Calculated properties

compound; symmetry; system; functional; remark; result; experimental value
InMnNi2; P4_2/mmc, No. 131; -; SevenNet-0 (machine-learned potential); -; K0 130 GPa; -
Ta2S5; Cmmm; -; r²SCAN; -; V/N 24.6 Å3/atom; -
Ti2W2AlC3; P3m1; -; PW91; doubtful: it includes the strain energy of another functional's geometry; heat of formation -0.47 eV atom⁻¹; -
Zn2CdMgO4; Pm, No. 6; +3.6% axial strain in the [010] direction; PBE; -; V/N 13.5 Å3/atom; -
ordered Mg0.5Zn0.5O; P3m1, No. 156; -1% axial strain in the [0001] direction; PBEsol; -; ⟨ε⊥⟩ 0.322 %; -
WTaN2; Pmm2, No. 25; -; vdW-DF2; -; lowest zone-centre optic mode frequency (negative when imaginary) 118.6 cm⁻¹; -
Ga5P2As2Sb; R3m; -; LDA; -; V/N 22.2 Å3/atom; -
GaPO4; P3_121, No. 152; P = 15 GPa; HSE06; -; calculated band gap Eg 6.96 eV; GaPO4 (trigonal α): band gap 6.9 eV (ultrathin 2D film, about 1.1 nm (one unit cell) thick, EELS)
ilmenite-type MnGeO3; -; -1.2% axial strain in the [0001] direction; PBEsol; -; net spin moment 0.00 μB/atom; -
SnTiBa2O6; P4/mmm, No. 123; +3% (001) biaxial strain, out-of-plane dimension fixed; PBEsol; -; average of the two in-plane principal stresses (tension taken as positive) 9.699 GPa; -
LaAs3O8; Cm; -; PBEsol; -; "length of lattice vector a 13.50 Å; lattice parameter b 3.833 Å; unit-cell edge length c 5.834 Å; ρ_calc 5.412 g/cm³; avg. NN distance rNN 1.837 Å; β (conventional cell) 91.81 °"; -
AlBN2; P3m1, No. 156; P = 2 GPa; PBEsol; without LO-TO splitting; highest-frequency Γ mode without LO–TO splitting 1027 cm⁻¹; -
SbAl3P3As; Pmm2, No. 25; -; MACE-MPA-0 (machine-learned potential); -; lowest zone-centre optic mode frequency (negative when imaginary) 44.71 cm⁻¹; -
MnCoPd2; Pmmm; -; PBE; -; V/N 14.1 Å3/atom; -
PdNi2; P-6m2, No. 187; -; SevenNet-l3i5 (machine-learned potential); -; K0 195 GPa; -
PdNi3Si4; Pm; +3% biaxial strain in the (001) plane; LDA; -; "length of lattice vector a 5.364 Å; lattice parameter b 3.450 Å; unit-cell edge length c 5.465 Å; ρ_calc 6.484 g/cm³; avg. NN distance rNN 2.295 Å; shortest Si nearest-neighbour distance 2.237 Å"; -
1T-HfSe2; -; -; rev-vdW-DF2; -; V/N 25.2 Å3/atom; -
Al3Ni3TaTi; R3m, No. 160; -; PET-OMat-S (machine-learned potential); -; C44 46.20 GPa; -
Sn3NiHf5; P6_3/mcm, No. 193; -; PBE; -; largest single-site spin moment (m_max) 0.000 μB; -
MoSe2; -; isolated sheet, cell parameters taken from MoS2; PBEsol; -; calculated band gap Eg 1.38 eV; -
CoPt2Si6; P-3m1; -; PET-OMat-S (machine-learned potential); -; "C44 22.65 GPa; Poisson's ratio (Voigt–Reuss–Hill average) 0.397; polycrystalline longitudinal sound velocity 5.073 km s⁻¹; transverse wave speed cT in a polycrystalline solid 2.094 km s⁻¹; ΘD (elastic) 285.5 K"; -
Heusler AlFe2Mn; Fm-3m, No. 225; cell parameters taken from MnFe2Si; PBEsol; -; "Fermi-surface average of vF 1.128 10⁵ m/s; largest single-site spin moment (m_max) 2.066 μB"; -
Ga6Te3Se2S; -; isolated sheet, uniaxial strain of +6% parallel to the shortest primitive vector; PBE0; doubtful; VBM depth below vacuum 6.39 eV; -
Li2CdZnP2; R3m; -1% biaxial strain in the (0001) plane; PBEsol; without LO-TO splitting; highest-frequency Γ mode without LO–TO splitting 393 cm⁻¹; -